We ran r²SCAN ΔSCF on r²SCAN+rVV10 geometries on a surface N atom (bonded to H and 2 Si; 0.3 Å below the adsorbate-free surface's top heavy atom) beside reacted HfCp(NMe2)3 (split into C11H22HfN3 (on N and Si) and H (on N)) on bare β-Si$_3$N$_4$ (0001) surface (coverage = 0.67/nm2) (remark: its lab check passed, but had no case like this; the surface is metastable, as it has a lower form; other products may be lower) and found that its N 1s binding energy (referenced to the vacuum level of the adsorbate-free surface, calibrated to one measured line) is 404.43 eV, its ΔE$_B$(N 1s) relative to the substrate line is 1.80 eV, its N 1s XPS shift due to initial-state effects, measured from the substrate's own peak is 1.57 eV and its final-state term of ΔE$_B$(N 1s) relative to the substrate peak is 0.23 eV.

We ran RPBE ΔSCF on r²SCAN+rVV10 geometries on an N atom (bonded to 2 H and N, and to Cu of the surface) of intact adsorbed tBuNHNH2 on bare Cu(111) (coverage 1.14 per nm²) (remark: its lab check passed, but had no case like this) and found that its N 1s binding energy (referenced to the Fermi level, calibrated to one measured line) is 400.80 eV.